Computed values

YScPt4Al2 (P-6m2) | r²SCAN | resistivity times mean free path along worst axis: 21.1 ×10⁻¹⁶ Ω m²
trigonal Ti4Pt2Cu3 (No. 164) | r²SCAN | electrons per atom (filled shells, Ti 3d): 2.9 | band centre from the Fermi level (filled shells, Ti 3d): -2.17 eV | electrons per atom (filled shells, Pt 5d): 8.9 | band centre from the Fermi level (filled shells, Pt 5d): -4.54 eV | electrons per atom (filled shells, Cu 3d): 9.7 | band centre from the Fermi level (filled shells, Cu 3d): -3.25 eV
Sc6Rh5Pt (Cmmm) | r²SCAN | states at the Fermi level: 0.43 per eV per atom
monoclinic AgNiTe4 (No. 10) | r2SCAN+rVV10 | plasma frequency: 4.52 eV | rms Fermi velocity: 6.21 ×10⁵ m/s | resistivity times mean free path: 16.0 ×10⁻¹⁶ Ω m² | lowest plasma frequency: 3.56 eV | highest plasma frequency: 5.04 eV | resistivity times mean free path along best axis: 13.0 ×10⁻¹⁶ Ω m²
monoclinic gold(III) selenide (Au2Se3) (No. 15) | r2SCAN+rVV10 | hole mass (at 10° from c): 0.57 m_e | hole mass (along b): 1.2 m_e | hole mass (at 10° from the normal to the bc plane): 3.2 m_e
monoclinic Ni3Pt4Ga2 (No. 12) | r²SCAN | net spin moment (with spin-orbit coupling): 1.91 μB per formula unit
C2H6N2O (P212121) | r2SCAN+SOC | valence spin splitting: 0.00 meV | conduction spin splitting: 0.00 meV
SrTiNbIr2 (I-4m2) | r²SCAN | bulk modulus: 137 GPa